DFT results

[r²SCAN+rVV10] triclinic C14H7N4O12Rb (#2): Rb-site Vzz = 3.61 ×10²¹ V/m², η of the EFG at Rb = 0.44, abs(CQ) for Rb = 11.6 MHz, frequency of the uppermost Rb NQR line = 6.01 MHz
[r²SCAN+rVV10] triclinic FrSnS3 (#2): Fr-site Vzz = 13.4 ×10²¹ V/m², η of the EFG at Fr = 0.25, Sn-site Vzz = -6.44 ×10²¹ V/m², η of the EFG at Sn = 0.16
[DFT (r2SCAN)] Mg10Si3O14(OH)4 (Pnnm): H-site Vzz = 3.65 ×10²¹ V/m², η of the EFG at H = 0.04, abs(CQ) for H = 0.252 MHz, frequency of the uppermost H NQR line = 0.192 MHz
[r²SCAN+U] Fe5W(PO4)6 (P1): W-site Vzz = -34.3 ×10²¹ V/m², η of the EFG at W = 0.11
[DFT (r2SCAN)] Sc2NbZn6 (P6/mmm): Sc-site Vzz = -3.35 ×10²¹ V/m², η of the EFG at Sc = 0.00, abs(CQ) for Sc = 17.8 MHz, frequency of the uppermost Sc NQR line = 3.82 MHz, Nb-site Vzz = -13.9 ×10²¹ V/m², η of the EFG at Nb = 0.00
[DFT (r2SCAN)] BaPt2Sb2 (C2/m): Ba-site Vzz = -2.91 ×10²¹ V/m², η of the EFG at Ba = 0.71, abs(CQ) for Ba = 16.6 MHz, frequency of the uppermost Ba NQR line = 8.97 MHz
[r²SCAN+U] Ba2CeNbO6 (C2/m): Ba-site Vzz = -5.69 ×10²¹ V/m², η of the EFG at Ba = 0.69, abs(CQ) for Ba = 32.5 MHz, frequency of the uppermost Ba NQR line = 17.5 MHz, Nb-site Vzz = 0.75 ×10²¹ V/m², η of the EFG at Nb = 0.91
[DFT (r2SCAN)] CaSc5Ga6 (C2/m): Ca-site Vzz = -0.92 ×10²¹ V/m², η of the EFG at Ca = 0.78, abs(CQ) for Ca = 0.903 MHz, frequency of the uppermost Ca NQR line = 0.181 MHz